Computed values

Compound; System; Method; Remark; d(F–Ta_surf) [Å]; Height above the topmost non-hydrogen atom of the adsorbate-free surface [Å]
distorted cubic TaN(100) without adsorbates; "F atom (bonded to Ta of the surface; one of 4 alike) of reacted SF4 (split into S (on Ta) and 4 × F (on Ta)), coverage 0.65 per nm²"; r2SCAN+rVV10; "the thin slab distorts; the surface is metastable, as it has a lower form; other products may be lower"; 1.89; 1.4